DFT results

Si<sub>52</sub>N<sub>56</sub>H<sub>16</sub> model of Si-rich a-SiN:H with 13% hydrogen content, reaction Si-N + HF → Si-F + H-N of one molecule with one Si-N bond, cleavage of one typical 1.75 Å bond between the attacked Si (bonded to 1 H, 3 N) and N (bonded to 3 Si, at 108° and 125° to the cleaved bond)
functional: r2SCAN on r2SCAN+rVV10 geometries
remark: the same calculation in r2SCAN+rVV10 missed its lab check on reaction energies; the glass is a bond-switching model; the attacked bond doesn't fully break
reaction energy relative to the gas-phase molecule and the pristine glass (negative = exothermic): 0.42 eV